crystal  symmetry  method  result
LaTaCo  P4/nmm  DFT-r2SCAN  Bader volume averaged over La sites 24.4 Å3; Bader volume averaged over Ta sites 17.6 Å3; Bader volume averaged over Co sites 20.7 Å3
BaMg9Au2  I41/amd  DFT-r2SCAN  Bader volume averaged over Ba sites 31.5 Å3; Bader volume averaged over Mg sites 14.3 Å3; Bader volume averaged over Au sites 59.5 Å3
hexagonal FeNi6Zn2  P-62m  DFT-r2SCAN  Bader volume averaged over Fe sites 10.0 Å3; Bader volume averaged over Ni sites 11.5 Å3; Bader volume averaged over Zn sites 11.0 Å3
tetragonal ordered Sc3In0.25Al0.75  P4/mmm  DFT-r2SCAN  Bader volume averaged over Sc sites 16.1 Å3; Bader volume averaged over In sites 39.6 Å3; Bader volume averaged over Al sites 37.1 Å3
triclinic C28H32MnN10O8  P-1  r2SCAN+rVV10  Bader volume averaged over Mn sites 10.3 Å3; Bader volume averaged over C sites 10.1 Å3; Bader volume averaged over O sites 16.5 Å3; Bader volume averaged over N sites 11.1 Å3; Bader volume averaged over H sites 5.6 Å3
hexagonal FeAl6Si2  P-62m  DFT-r2SCAN  Bader volume averaged over Fe sites 29.0 Å3; Bader volume averaged over Al sites 8.6 Å3; Bader volume averaged over Si sites 28.0 Å3
Ti3TaZn2  Pmmm  DFT-r2SCAN  Bader volume averaged over Ti sites 12.1 Å3; Bader volume averaged over Ta sites 22.7 Å3; Bader volume averaged over Zn sites 19.0 Å3
tetragonal Mg3HfZn4  I4/mmm  DFT-r2SCAN  Bader volume averaged over Mg sites 6.3 Å3; Bader volume averaged over Hf sites 17.5 Å3; Bader volume averaged over Zn sites 25.5 Å3